Calculated properties

The reaction [C5H15N2Si]* + Ru(tmm)(CO)3 → [C5H15N2Si]Ru(tmm)(CO)2* + CO (Ru(tmm)(CO)3 = tricarbonyl(trimethylenemethane)ruthenium) at a full inhibitor layer of tris(dimethylamino)(methyl)silane (bound by SiMe(NMe2)3 + H* → SiC5H15N2* + C2H7N; 0.7 per nm²) on methylated amorphous SiO2 (a model of SiOCH), with 2.8 Si-CH3 and 1.4 OH per nm² (1.45 nm² cell) was studied in optB88-vdW//r2SCAN+rVV10 (remark: not checked against measurements; one patch of a glass that a learned potential made; the slab may have a lower form), where its reaction energy (from the separated reactants to the adsorbed products) equals 0.36 eV and its reaction energy (from the separated reactants to the separated products) equals 0.68 eV.